Simulation summary

GaInO4Zn [P2/m, No. 10], Hf–vacancy complex (Hf_In–Va_Ga), Ga and Zn ordered in rows, charge -1, spin 1/2, on the In site with 6 O at a mean 2.19 Å, about C1 symmetry, nucleus: Zn with 4 O at 1.95 to 2.00 Å, 1.96 Å from the atom with the most spin, the higher in isotropic coupling's size of 2 such by PBEsol on HSE06 geometries (remark: the isotropic part lacks core polarization) → isotropic ⁶⁷Zn hyperfine coupling a -15.9 MHz, axial ⁶⁷Zn hyperfine coupling b (A∥ = a + 2b) -2.49 MHz
4H-CSi [P63mc, No. 186], vanadium on the C site, 4H polytype, quasi-cubic (k) C site, charge +3, V relaxed off the site, like an interstitial beside a vacancy by HSE06 (remark: from a small supercell, whose images affect the defect strongly) → distance from V to C (the nearest C among the neighbors of V and of its starting site) 1.99 Å, stretching force constant between V and C (the nearest C among the neighbors of V and of its starting site) 10.7 eV/Å², distance from V to C (the 2nd to 3rd nearest C among the neighbors of V and of its starting site) 2.01 Å, stretching force constant between V and C (the 2nd to 3rd nearest C among the neighbors of V and of its starting site) 10.0 eV/Å², distance from V to Si (the 3 nearest Si among the neighbors of V and of its starting site) 2.26 Å, stretching force constant between V and Si (the 3 nearest Si among the neighbors of V and of its starting site) 13.9 eV/Å²